First-principles data

r²SCAN run on HfTaCu2Si4 [P4mm] finished: V/N = 14.4 Å³ per atom
r²SCAN+rVV10 run on Cl6LaNaRb2 [P21/c, monoclinic] finished: V/N = 30.7 Å³ per atom
r²SCAN+U run on Li6MnO24P6V3 [P1, triclinic] finished: V/N = 11.4 Å³ per atom
r²SCAN run on Au2MgSr2 [P4/mbm, tetragonal] finished: V/N = 28.1 Å³ per atom
r²SCAN+U run on AlCrLi2O4 [P2/m, monoclinic] finished: V/N = 8.4 Å³ per atom
r²SCAN+rVV10 run on Ga2I3Na [I4/mmm, tetragonal] finished: V/N = 34.0 Å³ per atom
r²SCAN run on Au3In5Sc2 [Cmc21, orthorhombic] finished: V/N = 21.6 Å³ per atom
r²SCAN run on Ta4ZnSi [P4/mcc] finished: V/N = 16.2 Å³ per atom
r²SCAN run on Y3Mg2Pt3 [P63/mcm] finished: V/N = 21.7 Å³ per atom
r²SCAN+rVV10 run on GeHg2S [R3m, rhombohedral] finished: V/N = 25.4 Å³ per atom
r²SCAN+rVV10 run on AmCoCsSe3 [Cmcm, orthorhombic] finished: V/N = 29.8 Å³ per atom
r²SCAN+rVV10 run on CuGa2Te4 [I-42m, tetragonal] finished: V/N = 28.7 Å³ per atom